Calculated properties

formula  case  functional  remark  ¹⁴N Fermi contact hyperfine constant [MHz]  nitrogen-14 anisotropic hyperfine parameter (A∥ − a)/2 [MHz]
wurtzite AlN  substitutional Zn impurity at the Al site paired with a substitutional Mg impurity at the Al site, charge 0, spin 1, about Cs symmetry, nucleus: N with 2 Al at 1.88 Å, 1 Mg at 2.06 Å and 1 Zn at 2.06 Å, with the most spin  r2SCAN on HSE06 geometries  in a test radical the isotropic part was over 25% off the all-electron value  16.0  11.2